First-principles data

Calculations on CuAlSi2As4 (I-4, No. 82) with HSE06 yield a computed E_gap of 1.41 eV.